With r2SCAN on r2SCAN+rVV10 geometries, we obtain for a surface O atom (bonded to H and Hf, and to Sn of the adsorbate; 0.1 Å below the adsorbate-free surface's top heavy atom; one of 2 alike) beside the adsorbed product of the step O-H* + Sn(NMe2)4 → O-Sn(NMe2)3* + HNMe2 on hydroxylated (-111) facet of m-HfO₂ bearing 2.3 terminal and 2.3 bridging OH groups plus 2.3 adsorbed H₂O per nm² (surface coverage 0.76 nm⁻²) (remark: the product may have lower forms) an O Bader charge (ground state) of -1.29 e, a QTAIM charge of O in the presence of the core hole, including the hole's charge of -0.99 e and a spread of initial-state O 1s binding-energy shifts over like sites (maximum minus minimum) of 0.07 eV.

Calculations on an O atom (bonded to C; accepting an H bond from O) of intact adsorbed CoCp(CO)2 on hydroxylated monoclinic ZrO2(-111), with 4.5 bridging OH per nm² (coverage 0.75 per nm²) with r2SCAN on r2SCAN+rVV10 geometries yield an O Bader charge (ground state) of -1.18 e, a QTAIM charge of O in the presence of the core hole, including the hole's charge of -0.71 e and a ΔN_Bader of the adsorbate (core-hole state minus ground state, overestimates charge transfer) of 0.10.

With DFT-r2SCAN, we obtain for the Cl_O-Vac_Cu associate in Cu₂O [#224] (net charge 0 e) an O Bader charge (one atom, 2.3 Å from the defect center) of -1.05 e, a Cu Bader charge (mean of 3 atoms, 2.5 Å from defect centre) of 0.50 e, a Cu Bader charge (mean of 6 atoms, 3.2 Å from defect centre) of 0.57 e, a Cu Bader charge (mean of 2 atoms, 3.4 Å from defect centre) of 0.54 e, an O Bader charge (mean of 2 atoms, 3.4 Å from defect centre) of -1.10 e and a Cu Bader charge (one atom, 3.5 Å from the defect center) of 0.54 e.

With DFT-r2SCAN, we obtain for vanadium at the lanthanum position in hexagonal La₂O₃ [#164] (charge +2, atom: O with 1 V at 1.74 Å and 3 La at 2.48 Å, 1.7 Å from the defect) a net Bader charge on O in the ground state of -1.17 e and an O Bader charge variation ΔQ with respect to the perfect lattice of 0.19 e.

With r2SCAN on r2SCAN+rVV10 geometries, we obtain for a surface O atom (bonded to 2 Ga, and to Ga of the adsorbate; 1.8 Å below the adsorbate-free surface's top heavy atom) beside the adsorbed product of the step O-GaMe2* + H2O → O-GaMe(OH)* + CH4 (earlier: GaMe3 binds at O-H and loses Me as CH4) on hydroxylated β-Ga₂O₃(010) at a terminal OH coverage of 5.8 nm⁻² and a bridging OH coverage of 5.8 nm⁻² (surface coverage 0.73 nm⁻²) (remark: the product may have lower forms) an O Bader charge (ground state) of -1.28 e and a QTAIM charge of O in the presence of the core hole, including the hole's charge of -0.77 e.

With DFT-r2SCAN, we obtain for Mg on Hf's site next to Ti on Hf's site in HfZrO4 [Pc] (polar orthorhombic phase, Hf and Zr in alternate (001) planes, charge -2) an O Bader charge (mean of 2 atoms, 3.0 Å from defect centre) of -1.36 e, an O Bader charge (one atom, 3.2 Å from the defect center) of -1.29 e, a Zr Bader charge (one atom, 3.3 Å from the defect center) of 2.65 e, an O Bader charge (one atom, 3.7 Å from the defect center) of -1.32 e, an O Bader charge (one atom, 3.8 Å from the defect center) of -1.36 e and an O Bader charge (mean of 2 atoms, 3.9 Å from defect centre) of -1.32 e.

With r2SCAN on r2SCAN+rVV10 geometries, we obtain for a surface O atom (bonded to In, and to Ti of the adsorbate; 0.7 Å above the adsorbate-free surface's top heavy atom) beside the adsorbed product of the step O-H* + Ti(NMe2)4 → O-Ti(NMe2)3* + HNMe2 on hydroxylated bixbyite In2O3(111), with 3.4 bridging OH per nm² (coverage 0.56 per nm²) (remark: the product may have lower forms) an O Bader charge (ground state) of -1.11 e and a QTAIM charge of O in the presence of the core hole, including the hole's charge of -0.70 e.

Calculations on an extra O atom in amorphous Mo36Si18N46 (in one cell, at the most stable site, with nearby atoms Si 1.67, Mo 2.14, Mo 2.16, Mo 2.46 Å away) with DFT-r2SCAN (remark: a most stable site has a host atom moved to another place, and a lower one may have been missed; a learned potential made the glass) yield a Bader effective charge of O of -1.44 e, an approximate volume change per added O atom of 8.4 Å³, a change in supercell magnetic moment upon O insertion of -0.41 μ_B and a Δr_max over all host atoms (found for N) of 3.20 Å.